AM05 predicts that BaSrTiRuO6 (No. 216) has a density of states within about 0.2 eV of the Fermi energy of 0.344 states/eV per atom, a spin polarization near the Fermi level of -28.64 % and a maximum spin magnetic moment on a single atom of 1.225 μ_B.

r²SCAN predicts that Sr2ZnPBi (No. 36) (under 2 GPa pressure) has a maximum first-shell bond length around bismuth of 3.368 Å and a dilatation ΔV/V of -4.458 %.